Simulation summary

Compound; Space group; Case; Theory; Remark; Result
AlTaO4(0 0 1); #12; 18.6-Å-thick slab; r2SCAN meta-GGA; -; VBM depth below vacuum 7.2 eV
Al4As3P; #215; neutral arsenic self-interstitial, 64-site supercell; HSE06@PBE; doubtful; calculated width of the largest electronic gap close to EF 0.821 eV
Ge3Si3N8; #5; neutral silicon self-interstitial, relative to the pure elements, supercell of 28 atoms; DFT (PBEsol); -; energy of formation 6.0 eV
WC-type NbN; P-6m2; (11-20) surface, 7.4 Å film; DFT (PBE); -; "average nearest-neighbour interatomic distance 2.148 Å; separation of the film's two opposite outermost atomic planes 5.730 Å; minimum interatomic distance 2.057 Å"